[GFN1-xTB (tight binding)] trigonal ordered Sn0.375Ge0.375Si0.25 [P3m1]: stiffness matrix element C44 = 16.35 GPa, Voigt-Reuss-Hill Poisson ratio ν_VRH = 0.409, Vickers hardness (empirical model) = 1.561 GPa, longitudinal sound velocity v_l (polycrystalline) = 3.717 km s⁻¹, aggregate shear-wave velocity V_S = 1.457 km s⁻¹, θ_D from elastic constants = 164.2 K
[PBEsol] B2 HfRu [Pm-3m]: stiffness matrix element C44 = 85.54 GPa, Voigt-Reuss-Hill Poisson ratio ν_VRH = 0.291, longitudinal sound velocity v_l (polycrystalline) = 5.024 km s⁻¹, aggregate shear-wave velocity V_S = 2.727 km s⁻¹, θ_D from elastic constants = 356.3 K
[MACE-MPA-0 (machine-learned potential)] rhombohedral InO3Sc [R32]: stiffness matrix element C44 = 68.09 GPa, Voigt-Reuss-Hill Poisson ratio ν_VRH = 0.313, longitudinal sound velocity v_l (polycrystalline) = 6.789 km s⁻¹, aggregate shear-wave velocity V_S = 3.545 km s⁻¹, θ_D from elastic constants = 506.7 K
[PET-OMAD-S+D3(BJ) (machine-learned potential)] hexagonal B5GaN6 [P-62m]: stiffness matrix element C44 = 2.24 GPa, Voigt-Reuss-Hill Poisson ratio ν_VRH = 0.278
[SevenNet-0 (machine-learned potential)] trigonal AlCuTi2 [P3m1]: stiffness matrix element C44 = 24.70 GPa, Voigt-Reuss-Hill Poisson ratio ν_VRH = 0.424, longitudinal sound velocity v_l (polycrystalline) = 5.246 km s⁻¹, aggregate shear-wave velocity V_S = 1.904 km s⁻¹, θ_D from elastic constants = 256.4 K
[PET-OMAD-S (machine-learned potential)] rhombohedral AlAs6Ga7N2 [R3]: stiffness matrix element C44 = 46.71 GPa, Voigt-Reuss-Hill Poisson ratio ν_VRH = 0.247, longitudinal sound velocity v_l (polycrystalline) = 4.901 km s⁻¹, aggregate shear-wave velocity V_S = 2.840 km s⁻¹, θ_D from elastic constants = 358.4 K
[MACE-MPA-0 (machine-learned potential)] GaAl2P2Sb [P3m1]: stiffness matrix element C44 = 32.15 GPa, Voigt-Reuss-Hill Poisson ratio ν_VRH = 0.299, Vickers hardness (empirical model) = 5.191 GPa, longitudinal sound velocity v_l (polycrystalline) = 5.741 km s⁻¹, aggregate shear-wave velocity V_S = 3.076 km s⁻¹, θ_D from elastic constants = 357.5 K
[PBE+D3(BJ)] trigonal AsCd2I [P3m1] (remark: doubtful): stiffness matrix element C44 = 2.52 GPa, Voigt-Reuss-Hill Poisson ratio ν_VRH = 0.410
[SevenNet-l3i5 (machine-learned potential)] rhombohedral O3SnZn [R32]: stiffness matrix element C44 = 45.04 GPa, Voigt-Reuss-Hill Poisson ratio ν_VRH = 0.355, longitudinal sound velocity v_l (polycrystalline) = 5.776 km s⁻¹, aggregate shear-wave velocity V_S = 2.740 km s⁻¹, θ_D from elastic constants = 401.9 K
[PET-OMAD-S (machine-learned potential)] hexagonal ordered Ta0.2Nb0.8P [P-6m2]: stiffness matrix element C44 = 173.7 GPa
[SevenNet-0 (machine-learned potential)] tetragonal Ca2GeLaP [P4mm] (remark: doubtful: it relaxed to a cell whose proportions differ from the given one's by over 8%): stiffness matrix element C44 = 2.17 GPa, Voigt-Reuss-Hill Poisson ratio ν_VRH = 0.390
[Stillinger-Weber (force field)] CdHg4S5 [P3m1]: stiffness matrix element C44 = 24.37 GPa, Voigt-Reuss-Hill Poisson ratio ν_VRH = 0.321, longitudinal sound velocity v_l (polycrystalline) = 3.809 km s⁻¹, aggregate shear-wave velocity V_S = 1.955 km s⁻¹, θ_D from elastic constants = 222.7 K
[PET-MAD-S 1.6+D3(BJ) (machine-learned potential)] trigonal ordered In0.25Ga0.75S [P3m1]: stiffness matrix element C44 = 11.01 GPa, Voigt-Reuss-Hill Poisson ratio ν_VRH = 0.261
[PBE] tetragonal KO6ScTi2 [P4/mmm]: stiffness matrix element C44 = -0.68 GPa
[MACE-MPA-0 (machine-learned potential)] tetragonal CuPtTi2 [P4mm]: stiffness matrix element C44 = 92.33 GPa, Voigt-Reuss-Hill Poisson ratio ν_VRH = 0.321
[SevenNet-l3i5 (machine-learned potential)] tetragonal GeHf2O8Si [I-4]: stiffness matrix element C44 = 72.58 GPa, Voigt-Reuss-Hill Poisson ratio ν_VRH = 0.324, longitudinal sound velocity v_l (polycrystalline) = 6.601 km s⁻¹, aggregate shear-wave velocity V_S = 3.370 km s⁻¹, θ_D from elastic constants = 518.0 K
[SevenNet-0 (machine-learned potential)] rhombohedral GaO6Y3 [R3]: stiffness matrix element C44 = 60.13 GPa
[AM05] rock-salt HfN [Fm-3m]: stiffness matrix element C44 = 127.6 GPa, Voigt-Reuss-Hill Poisson ratio ν_VRH = 0.252, longitudinal sound velocity v_l (polycrystalline) = 6.093 km s⁻¹, aggregate shear-wave velocity V_S = 3.509 km s⁻¹, θ_D from elastic constants = 517.3 K; vs experiment: C44 150 GPa (rock salt), Poisson's ratio 0.25 (cubic), Debye temperature 421 K (B1, calorimetric, computed per mole of metal atoms, not per mole of all atoms, low-temperature specific heat)
[MACE-MPA-0 (machine-learned potential)] rhombohedral HfNbO4 [R-3m]: stiffness matrix element C44 = 154.7 GPa, Voigt-Reuss-Hill Poisson ratio ν_VRH = 0.345, longitudinal sound velocity v_l (polycrystalline) = 6.806 km s⁻¹, aggregate shear-wave velocity V_S = 3.310 km s⁻¹, θ_D from elastic constants = 501.4 K
[MACE-MPA-0 (machine-learned potential)] hexagonal ordered W0.4Mo0.6N [P-6m2]: stiffness matrix element C44 = 185.6 GPa
[PET-OMAD-S (machine-learned potential)] rhombohedral AlGaO3 [R3c]: stiffness matrix element C44 = 108.7 GPa
[MACE-MPA-0+D3(BJ) (machine-learned potential)] trigonal Ba2CaO9Ti3 [P-3m1]: stiffness matrix element C44 = 96.83 GPa, Voigt-Reuss-Hill Poisson ratio ν_VRH = 0.256, longitudinal sound velocity v_l (polycrystalline) = 7.791 km s⁻¹, aggregate shear-wave velocity V_S = 4.463 km s⁻¹, θ_D from elastic constants = 637.3 K
[SevenNet-0 (machine-learned potential)] RbAuC2N2 [R-3]: stiffness matrix element C44 = 2.66 GPa, Voigt-Reuss-Hill Poisson ratio ν_VRH = 0.339, longitudinal sound velocity v_l (polycrystalline) = 1.911 km s⁻¹, aggregate shear-wave velocity V_S = 0.943 km s⁻¹, θ_D from elastic constants = 104.3 K
[PET-OMAD-S (machine-learned potential)] ZnPb2 [I4/mcm]: stiffness matrix element C44 = 15.77 GPa
[SevenNet-0 (machine-learned potential)] CoNi2Sn6 [P-3m1]: stiffness matrix element C44 = 24.05 GPa
[PET-MAD-S 1.6 (machine-learned potential)] tetragonal AsCa2 [I4/mmm]: stiffness matrix element C44 = 31.70 GPa, Voigt-Reuss-Hill Poisson ratio ν_VRH = 0.203, longitudinal sound velocity v_l (polycrystalline) = 5.293 km s⁻¹, aggregate shear-wave velocity V_S = 3.231 km s⁻¹, θ_D from elastic constants = 353.9 K
[MACE-MPA-0 (machine-learned potential)] hexagonal Li9Si4 [P6_3/mmc]: stiffness matrix element C44 = 20.29 GPa
[PBEsol] tetragonal Bi2In5P3 [I-4m2], fixed In5P3Sb2 cell: stiffness matrix element C44 = 18.37 GPa, Voigt-Reuss-Hill Poisson ratio ν_VRH = 0.359, longitudinal sound velocity v_l (polycrystalline) = 3.692 km s⁻¹, aggregate shear-wave velocity V_S = 1.729 km s⁻¹, θ_D from elastic constants = 189.0 K
[LDA] trigonal AsCd2MgP [P3m1]: stiffness matrix element C44 = 26.18 GPa
[PET-OMat-S (machine-learned potential)] rhombohedral LaY [R-3m]: stiffness matrix element C44 = 21.38 GPa, Voigt-Reuss-Hill Poisson ratio ν_VRH = 0.216, longitudinal sound velocity v_l (polycrystalline) = 3.245 km s⁻¹, aggregate shear-wave velocity V_S = 1.952 km s⁻¹, θ_D from elastic constants = 197.5 K
[CHGNet 0.3.0 (machine-learned potential)] tetragonal MoO6Re [P4/mmm]: stiffness matrix element C44 = 47.42 GPa, Voigt-Reuss-Hill Poisson ratio ν_VRH = 0.300, longitudinal sound velocity v_l (polycrystalline) = 7.426 km s⁻¹, aggregate shear-wave velocity V_S = 3.970 km s⁻¹, θ_D from elastic constants = 547.9 K
[PET-OMat-S (machine-learned potential)] trigonal Bi2CrMn [P-3m1]: stiffness matrix element C44 = 45.70 GPa, Voigt-Reuss-Hill Poisson ratio ν_VRH = 0.288, longitudinal sound velocity v_l (polycrystalline) = 3.152 km s⁻¹, aggregate shear-wave velocity V_S = 1.720 km s⁻¹, θ_D from elastic constants = 199.9 K